Within B3LYP, Ca7Zn24PdO32 (#1) is found to have a formation energy of -1.88 eV per atom.

Within r²SCAN, Ca3Ag3In8(001) surface (#71) (remark: on (001), nearest to In) is found to have a barrier to splitting adsorbed H2 in r2SCAN of 0.31 eV, a barrier to splitting gaseous H2 in r2SCAN of 0.222 eV, an energy of H2's fragments side by side in r2SCAN of -0.27 eV and a transition-state energy for splitting H2 in r2SCAN of 0.22 eV.

Within r²SCAN+U, LiNiSbO4 (#91) is found to have a bulk modulus of 114 GPa.

Within r²SCAN+rVV10, Sc2Hf3Ge4 (#14) is found to have an elongation of the equilibrium shape of 1.03, a flatness of the equilibrium shape of 1.08, a share of the equilibrium shape on its main form of face of 16.8 %, a mean surface energy of the equilibrium shape of 1.86 J/m², a formation energy of a 5 nm particle of -0.583 eV per atom and a sphericity of the equilibrium shape of 0.96.

PrGd7Mo12O48 (Cm) was studied in HSE06 (remark: 4f levels left out), where its calculated band gap equals 5.07 eV.

Within r²SCAN, KAuCd3 (#107) is found to have a bulk modulus of 37 GPa.

VAu4(231) surface (#87) was studied in r²SCAN, where its surface energy equals 1.16 J/m².

AgCd2AlSe4 (#121) was studied in G0W0@r²SCAN (with r²SCAN's spin-orbit coupling added), where its calculated least direct gap by G0W0 with spin-orbit coupling equals 2.00 eV and its calculated excess of the least direct gap over the band gap by G0W0 with spin-orbit coupling equals 0.00 eV.

A15 Nb (treated as non-magnetic) was studied in r²SCAN+rVV10, where its formation energy equals 0.11 eV per atom.

Within evGW0 from r²SCAN, wurtzite-derived Zn3MoN4 is found to have a least direct gap by evGW0 of 3.78 eV.

MgHgZn2Se4 (#82) was studied in HSE06+D3, where its volume equals 24.3 Å³ per atom.

Within r²SCAN+rVV10, Sr2Sc2O5 (#12) is found to have a density of 4.40 g/cm³, an energy above competing phases of 104 meV/atom and a cohesive energy of 6.40 eV/atom.

Within r²SCAN, Cu16NiFe7Sn8Se32 (Cm) (remark: the magnetic order is undecided) is found to have a magnetic moment of 0.03 μB per atom.

Hf3Al3N(110) surface (#227) was studied in r²SCAN, where its surface energy equals 1.93 J/m².

Within the study of doping limits (r²SCAN+rVV10, against HSE06's band edges), CdBe2Te3 (#9) is found to have a p-type doping limit above the valence-band top of -0.69 eV and a n-type doping limit below the conduction-band bottom of 0.88 eV.

ordered Hg0.25Zn0.75Te (#31) was studied in r²SCAN, where its electronic permittivity by r2SCAN equals 8.55.

Within r²SCAN+rVV10, ZnAlSbTe (Pmn21) is found to have a bulk modulus of 54 GPa.

Ca2Mg2As3 (C2/m) (elements: metals) was studied in r²SCAN, where its energy of the cheapest swap of two unlike atoms equals 1.57 eV.

Pt (Fm-3m) was studied in r²SCAN, where its magnetic moment equals 0.00 μB per atom.

The (100) surface of Cu3SbS4 (Pmn21) (slab: large) was studied in RPBE, where its adsorption energy of O by RPBE equals 1.73 eV.

M'-type TbTaO4 was studied in r²SCAN (remark: 4f moments left out), where its magnetic moment equals 0.00 μB per atom.

Within r²SCAN+rVV10, ZrCu2Zn (Fm-3m) is found to have a magnetic moment of 0.00 μB per atom.

Within B3LYP, Y4ScIn3(AsO4)8 (#121) is found to have a calculated band gap of 4.76 eV.

Sr3GeO (#62) was studied in r²SCAN, where its static dielectric constant equals 26.3.

C_Ga in Ga2SiTe (#122) was studied in the study of a defect in HSE06 (with r²SCAN's lattice and size correction), where its defect's donor level by HSE06, below the conduction-band bottom equals 1.32 eV, its defect's acceptor level by HSE06, above the valence-band top equals 0.80 eV and its defect's deepest level by HSE06, from the nearer band edge equals 0.66 eV.

Cd3BeS4 (#121) was studied in the Wannier-Mott model (on r²SCAN's masses and permittivity) (remark: by the Wannier-Mott model), where its calculated binding energy of the exciton that the optical gap counts equals 0.06 eV.

Within r²SCAN, the (100) surface of Mg3GaN (Pm-3m) is found to have a surface energy of 0.86 J/m².

Within r²SCAN+rVV10, Sc3Mg2Tc(10-12) surface (#164) is found to have a surface energy of 1.39 J/m².

WNi3(021) surface (#59) (treated as non-magnetic) was studied in GGA-PBEsol, where its work function equals 5.04 eV.

Within r²SCAN, CoNiSi4 (Fd-3m) is found to have a formation energy of -0.42 eV per atom.

La3ScO6 (R-3) was studied in r²SCAN, where its electronic permittivity by r2SCAN equals 4.11.

InGeTe3 (#162) was studied in G0W0@r²SCAN, where its calculated band gap by G0W0 equals 1.15 eV.